atomic F adsorbed on bare wurtzite ZnO(10-10), at an adsorbate coverage of 0.75 per square nanometre by r2SCAN+rVV10 (remark: a self-trapped state could be lower; the gap nearly closes, so it's sensitive to the cell and method) => Ec^nl contribution to E_ads -0.06 eV, ΔE_ZPE on adsorption 0.05 eV, maximum adsorbate vibrational wavenumber (harmonic approximation) 415 cm⁻¹
rutile-type TiO2 with 1 substitutional Be on the Ti sublattice and 1 vacancy on the O sublattice per 16-formula-unit cell, relaxed to zero stress, lowest-energy configuration sampled, SG P1 by PBEsol (remark: not checked against measurements; the rutile cell is partly reconstructed; the rutile cell can't hold a distortion that may lower it) => minimum Γ-point optical phonon wavenumber (47-atom cell, without LO/TO splitting) 63 cm⁻¹, maximum zone-center optical frequency ω_max for the 47-atom cell excluding LO-TO splitting 884 cm⁻¹
8-formula-unit anatase TiO2 cell containing 2 Zn_Ti and 2 oxygen vacancies (V_O), relaxed to zero stress, lowest-energy configuration sampled, SG P21, axes as in ideal anatase, a ≤ b by LDA (remark: not checked against measurements; the anatase cell is probably only metastable; the anatase cell is partly reconstructed) => a-axis lattice constant 3.420 Å, unit-cell dimension b 3.688 Å, cell length c 9.972 Å, cell volume divided by the number of formula units 31.45 Å³, maximum lattice angle deviation from 90° 0.7 °
surface-bound Al(CH3) on the (0001) facet of cobalt, A = 0.85 nm² by rev-vdW-DF2 => work function at an adsorbate density of 9.4 nm⁻² 4.37 eV, mean net charge per adsorbate from Bader analysis, coverage 9.4 per nm² 1.04 e, work function at an adsorbate density of 10.6 nm⁻² 4.46 eV, mean net charge per adsorbate from Bader analysis, coverage 10.6 per nm² 0.99 e
MgRuSn4 (I4/mcm, tetragonal), cell and coordinates from the r²SCAN meta-GGA by r2SCAN + spin-orbit coupling + Boltzmann transport with a constant relaxation time (remark: the same calculation in r2SCAN missed its lab check on Hall coefficients for a constant mean free path; the mean Hall coefficient's sign depends on the scattering that is assumed; so anisotropic that a polycrystal's value can lie far from the mean) => ordinary low-field Hall coefficient RH for B ∥ a at 295 K (negative for electrons) 11.7 ×10⁻¹⁰ m³/C, ordinary Hall coefficient R0 in the low-field limit (T = 295 K, H ∥ c, negative for electrons) 13.1 ×10⁻¹⁰ m³/C, direction-averaged ordinary low-field Hall coefficient RH at 295 K (negative for electrons) 12.2 ×10⁻¹⁰ m³/C
H-precovered Si0.5Ge0.5(001)-(2×1), reaction site excepted, under −2.0% epitaxial strain to match Si, reaction Ge2H6(g) → GeH3* + GeH3* (dissociative adsorption) at the two atoms of one dimer (bare Ge and bare Ge), surface supercell of 2.36 nm² by RPBE//r2SCAN+rVV10 (remark: r2SCAN+rVV10 missed its lab check on barriers; one random arrangement of the alloy) => energy barrier measured from the adsorbed state 0.83 eV, ETS relative to separated reactants 1.12 eV, Ea,overall (largest energy increase from any state to a later one) 1.12 eV
reaction Hf(HI)N* → HfN* + HI* on Hf/N-terminated HfN(100) by harmonic transition-state theory on r2SCAN+rVV10//rev-vdW-DF2 (remark: the same calculation in rev-vdW-DF2 missed its lab check on barriers; the program warned about an electronic state; freeing the products takes more than this barrier; the saddle is mainly another motion than the bond's breaking; a reactant or product has no intact minimum) => log10 kf(200 °C) in s⁻¹ 8.4, log10 kf(300 °C) in s⁻¹ 9.0, log10 kf(400 °C) in s⁻¹ 9.5
otherwise H-terminated Ge(111), reaction Cl* + H* → HCl(g) (recombinative desorption) at two neighbouring top atoms (Ge-Cl and Ge-H), surface supercell of 1.25 nm² by rev-vdW-DF2//r2SCAN+rVV10 (remark: not checked against measurements) => ΔE to the non-interacting products (reaction energy) 1.95 eV
Th at the Σ5 (310)[001] symmetric tilt grain boundary in fcc Ir, one solute atom per 0.94 nm² by PBEsol (remark: only its sign in r2SCAN was checked against measurements) => ΔW_sep per solute atom (Rice-Wang), as-cleaved solute site, negative for embrittlement -1.09 eV
bare Mo(110), MoO2Cl2 adsorbed on a full inhibitor layer of methanethiol (bound by MeSH → CH3S* + ½ H2; 7.8 per nm²), 1.54 nm² cell, gas at 10 Pa by transition-state theory on r2SCAN+rVV10 (remark: not checked against measurements; the adsorbed precursor is ionized, so this holds only at about one per cell; with estimated vibrations) => log10 of the equilibrium fractional coverage by the intact molecule at 400 °C, ignoring reactions -4.4
the reaction SiCl3N(CH3)2* → N(CH3)2* + SiCl3* on Si/Ti-terminated C54-TiSi2(131) (axes a < b < c) by RPBE//rev-vdW-DF2 (remark: only an estimate, as no saddle converged; further bonds break past the saddle) => transition-state energy relative to the gas-phase reactant 1.03 eV
LiAg2Ge (Fm-3m, cubic) by LAK (remark: not checked against measurements) => G/A (ballistic) across (001) 0.652 ×10¹⁵ S/m², G/A (ballistic) across (110) 0.642 ×10¹⁵ S/m², G/A (ballistic) across (111) 0.650 ×10¹⁵ S/m², mean ballistic G/A, averaged over all planes 0.647 ×10¹⁵ S/m²
amorphous AlOF, ligand transfer F* + Si(CH3)4 → CH3* + SiF(CH3)3, which hands CH3 to a top Al atom (originally bonded to 4 F and 2 O), cell area 1.39 nm² by rev-vdW-DF2//r2SCAN+rVV10 (remark: not checked against measurements; one site of one small amorphous model; the starting site has a lower form) => pre-reaction adsorption energy, negative for a bound state -0.48 eV, energy of the adsorbed products relative to the separated reactants, before desorption 0.56 eV
monoclinic HfO2(-111) hydroxylated to 2.3 bridged and 2.3 terminal OH groups/nm², surface Hf atom (bonded to 6 O, and to F of the adsorbate; 1.6 Å below the adsorbate-free surface's top heavy atom; one of 2 alike) beside intact adsorbed WF6, surface concentration Γ = 0.76 nm⁻² by r2SCAN ΔSCF on r2SCAN+rVV10 geometries (remark: its lab check passed, but had no case like this; its calibration, in a metal, may not carry over; less sure for a transition metal in a compound) => binding energy Eb of the hafnium 4f7/2 level with respect to the vacuum level of the surface without adsorbates (calibrated to one measured line) 21.63 eV
isolated Li⁰–Cr⁰ atom pair, lowest electronic state identified by scalar-relativistic r2SCAN => HOMO energy at 1.3 Å -4.12 eV, HOMO energy at 1.4 Å -3.93 eV, HOMO energy at 1.5 Å -3.80 eV, HOMO energy at 1.6 Å -3.71 eV, HOMO energy at 1.8 Å -3.60 eV, HOMO energy at 2 Å -3.54 eV
amorphous InGaZnO4, O atom (bonded to 2 In and 1 Zn; 3.47 Å from the defect) at interstitial H (charge -1; as H on metal; nearest metals Zn at 1.6 Å, Zn at 1.7 Å, Zn at 3.0 Å, Ga at 3.1 Å and Zn at 3.2 Å) by r2SCAN (remark: such values missed their lab check; a learned potential made the glass; usually not the lowest form at this charge) => C_Q (e²qQ/h) of ¹⁷O 3.20 MHz, asymmetry parameter η of the electric field gradient tensor 0.27
WO3 (P2_1/c, monoclinic), sodium at an interstitial site (Na_i), using elemental reference phases for the atomic chemical potentials by r2SCAN with HSE06 band edges (remark: a lower state may be missing; not checked against measurements) => formation energy (EF = Eg/2) -3.79 eV, thermodynamically stable charge state at EF = E_VBM + Eg/2 1 e
the reaction Ru(CH2CHCHCH2)(PhEt)(g) + 11/2 O2(g) → Ru(s) + PhEt(g) + 4 CO2(g) + 3 H2O(g), PhEt: ethylbenzene by rev-vdW-DF2 (remark: this method missed its lab check, putting depositions too far uphill) => reaction energy without zero-point or thermal corrections -24.33 eV, ΔG_rxn (200 °C, each gas at 1 bar) -25.19 eV, ΔG_rxn (300 °C, each gas at 1 bar) -25.40 eV, ΔG_rxn (400 °C, each gas at 1 bar) -25.61 eV
Si, selenium–vacancy pair (SeSi–VSi), charge -1, spin 1/2, about Cs symmetry, nucleus: Si with 4 Si at 2.36 Å, 4.05 Å from the atom with the most spin, mean of 2 alike by r2SCAN on HSE06 geometries (remark: sensitive to the k-mesh; rough, as it's sensitive to the k-mesh; the isotropic part lacks core polarization) => A_iso(²⁹Si) -15.4 MHz, anisotropic part b of the silicon-29 hyperfine interaction (where A∥ = a + 2b) -2.12 MHz
electron-attachment-induced NH3 loss from gas-phase Ni(CO)2(NH3) giving Ni(CO)2⁻ by r2SCAN-D4//ωB97X-D3(BJ) (remark: not checked against measurements; the double hybrid and the other functionals disagree) => thermochemical threshold at 0 K 0.33 eV
amorphous In2O3, O atom (bonded to 3 In; 1.42 Å from the defect) at interstitial H (charge +1; as a hydroxyl; nearest metals In at 2.5 Å, In at 2.6 Å, In at 2.7 Å, In at 2.7 Å and In at 2.7 Å) by r2SCAN (remark: not checked against measurements; a learned potential made the glass; without the cell's charged background, about 0.2 eV higher per unit of positive charge; with the core hole its sign may differ) => initial-state O 1s binding energy relative to the average for oxygen in the defect-free film 0.04 eV, initial-state oxygen 1s core-electron binding energy minus that of the same atom without the defect 0.19 eV
clean InN(10-10), reaction Ga (adatom) + In (top layer) → Ga (top layer) + In (adatom) (incorporation of an adatom), 1.61 nm² cell by RPBE//r2SCAN+rVV10 (remark: not checked against measurements) => energy change on incorporation (negative if favorable) -1.27 eV
amorphous Ga-Zn oxide (Ga:Zn = 1:1), Ga atom (bonded to 4 O; 3.15 Å from the defect) at an O vacancy (charge +2; the missing O was bonded to 1 Ga and 3 Zn; nearest metals Zn at 2.0 Å, Zn at 2.3 Å, Zn at 2.5 Å, Ga at 3.2 Å and Ga at 3.2 Å) by LAK on r2SCAN geometries (remark: such values missed their lab check; a learned potential made the glass; includes a lasting rearrangement of the glass; the sign means little, as η is near 1) => ⁷¹Ga C_Q 17.4 MHz
gas-phase protolysis Ni(tmeda)Cl2 + HI → Ni(tmeda)ClI + HCl, tmeda: tetramethylethylenediamine by ωB97M-V//ωB97X-D3(BJ) (remark: this method missed its lab check on transition metals' reaction enthalpies) => ΔH of reaction at 298 K -15.5 kJ mol⁻¹, reaction free energy ΔG at 100 °C and 1 bar -14.9 kJ mol⁻¹, reaction free energy ΔG at 200 °C and 1 bar -14.4 kJ mol⁻¹, reaction free energy ΔG at 300 °C and 1 bar -13.9 kJ mol⁻¹, reaction free energy ΔG at 400 °C and 1 bar -13.4 kJ mol⁻¹
Se vacancy with added O near the interface of amorphous HfO2 on monolayer WSe2, d = 1.6 Å from interface 1 into ML WSe2 by r2SCAN+rVV10 (remark: one site in one model; not checked against measurements) => Eb(O) at constant q = 0 (vs. free O atom, Eb > 0 means bound) 7.50 eV, Eb(O) at constant q = -2 (vs. free O atom, Eb > 0 means bound) 6.44 eV, binding energy (positive if bound) relative to a free O atom (Fermi level at the VBM of monolayer WSe2) 7.50 eV, binding energy (positive if bound) relative to a free O atom (Fermi level at mid-gap of monolayer WSe2) 7.50 eV, binding energy (positive if bound) relative to a free O atom (Fermi level at the CBM of monolayer WSe2) 7.06 eV
dissociative ionization of gaseous IrHCl3 into IrHCl2 + Cl⁺ + 2 e⁻ by electron impact by ωB97M-V//ωB97X-D3(BJ) (remark: not checked against measurements) => thermochemical threshold at 0 K 15.32 eV
Al-site S at the commensurate Al3Sc(111)/TiN(111) heterointerface, N-terminated on the TiN side, areal solute density 1/0.87 nm⁻², commensurate 1:4 surface cells, θ = 0°, ε(TiN) = -3.4%, -3.4% by PBEsol (remark: not checked against measurements; an idealized interface, with no sites tried inside the TiN) => solute binding energy at the most stable site relative to a substitutional site in bulk Al3Sc, negative if bound -0.17 eV
gas-phase dissociation ZrPhCl3⁺ → ZrPhCl2 + Cl⁺ by ωB97M-V//ωB97X-D3(BJ) (remark: not checked against measurements) => ΔE_diss(0 K) 9.14 eV
reaction 4 Al(CH3CH(CH2)CH3)3(g) + 1/2 [RhCl3]2(g) → RhAl(s) + 3 Al(CH3CH(CH2)CH3)2Cl(g) + 6 CH3C(CH2)CH3(g) + 3 H2(g) by CCSD(T) with measured sublimation enthalpies and rev-vdW-DF2's formation energy of the solid => reaction enthalpy at 298 K -4.50 eV
4H-SiC, nitrogen–vacancy complex (NC–VSi), 4H polytype, charge -2, spin 1/2, on the hexagonal site of C and the quasi-cubic site of Si, about C1 symmetry, nucleus: Si with 4 C at 1.84 to 1.90 Å, 1.84 Å from the atom with the most spin by HSE06 (remark: the isotropic part lacks core polarization) => A_iso(²⁹Si) 31.3 MHz, anisotropic part b of the silicon-29 hyperfine interaction (where A∥ = a + 2b) 1.21 MHz
OH⁻ formation from GeCl2(OH) by gas-phase DEA with loss of neutral GeCl2 by PBE0-D3(BJ)//ωB97X-D3(BJ) (remark: not checked against measurements) => thermochemical threshold at 0 K 0.61 eV
oxygen-vacancy–sulfur complex near the interface of an amorphous Al2O3 film on amorphous InGa3Zn2O8, distance from interface 1 into the amorphous InGa3Zn2O8: 0.3 Å by r2SCAN (remark: one site in one model; a metastable level in HSE06; the glass itself may hold the carrier; includes a wider rearrangement of the stack; an unsure charge correction; the same calculation in HSE06 missed its lab check) => (+3/+2) charge transition level above the VBM of amorphous InGa3Zn2O8 0.22 eV